Within PET-OMat-S (machine-learned potential), HfTiAg₄Al₂ (P6̄m2) is found to have a shear modulus (Hill average) of 42.51 GPa, a Young's modulus (Hill average) of 112.8 GPa, an elastic constant C11 of 159.2 GPa, an elastic constant C12 of 87.13 GPa, an elastic constant C13 of 73.16 GPa and an elastic constant C33 of 193.2 GPa.
Within GGA-PBEsol, K2LiAgThO4 (Cm) is found to have a shear modulus (Hill average) of 16.89 GPa, a Young's modulus (Hill average) of 45.19 GPa, a Poisson's ratio (Hill average) of 0.338, a longitudinal speed of sound in a polycrystal of 3.548 km/s and a transverse speed of sound in a polycrystal of 1.756 km/s.
LiMgInO₃ (Imm2) was studied in MACE-MPA-0+D3(BJ) (machine-learned potential), where its shear modulus (Hill average) equals 78.72 GPa, its Young's modulus (Hill average) equals 197.0 GPa, its Poisson's ratio (Hill average) equals 0.252, its longitudinal speed of sound in a polycrystal equals 6.751 km/s, its transverse speed of sound in a polycrystal equals 3.890 km/s and its elastic Debye temperature equals 590.6 K.
Ni4LiSb (C2/m) was studied in HSE, where its shear modulus (Hill average) equals 50.77 GPa, its Young's modulus (Hill average) equals 136.6 GPa, its Poisson's ratio (Hill average) equals 0.345, its longitudinal speed of sound in a polycrystal equals 5.065 km/s, its transverse speed of sound in a polycrystal equals 2.462 km/s and its elastic Debye temperature equals 359.6 K.
Within PET-OMat-S (machine-learned potential), NaSbO2 (C2/c) is found to have a shear modulus (Hill average) of 17.69 GPa, a Young's modulus (Hill average) of 45.07 GPa, a Poisson's ratio (Hill average) of 0.274, a longitudinal speed of sound in a polycrystal of 3.524 km/s, a transverse speed of sound in a polycrystal of 1.966 km/s and an elastic Debye temperature of 258.4 K.
Within GGA-PBEsol, CaCu₂AlS₄ (I4̄2m) is found to have a shear modulus (Hill average) of 24.80 GPa, a Young's modulus (Hill average) of 66.60 GPa, an elastic constant C11 of 145.5 GPa, an elastic constant C12 of 78.54 GPa, an elastic constant C13 of 49.72 GPa and an elastic constant C33 of 64.68 GPa.
GdTeF (P4/nmm) was studied in GGA-PBEsol, where its shear modulus (Hill average) equals 42.39 GPa, its Young's modulus (Hill average) equals 107.8 GPa, its elastic constant C11 equals 126.3 GPa, its elastic constant C12 equals 64.03 GPa, its elastic constant C13 equals 57.45 GPa and its elastic constant C33 equals 104.0 GPa.
Nb2WMo (P4/mmm) was studied in MACE-MPA-0 (machine-learned potential), where its shear modulus (Hill average) equals 75.88 GPa, its Young's modulus (Hill average) equals 207.7 GPa, its elastic constant C11 equals 467.9 GPa, its elastic constant C12 equals 161.5 GPa, its elastic constant C13 equals 162.8 GPa and its elastic constant C33 equals 465.9 GPa.